Calculated properties

Task: estimate the HSE06 on r²SCAN geometries result for a Ga atom (bonded to 4 O; 3.97 Å from the defect) at an O vacancy (charge 0; the missing O was bonded to 2 Ga and 2 Zn; nearest metals Ga at 1.5 Å, Zn at 1.6 Å, Zn at 2.3 Å, Ga at 2.7 Å and Ga at 3.5 Å) in a-InGaZnO (In:Ga:Zn = 1:3:6) (remark: such values missed their lab check; a learned potential made the glass).
Answer: quadrupole coupling C_Q of ⁷¹Ga 15.9 MHz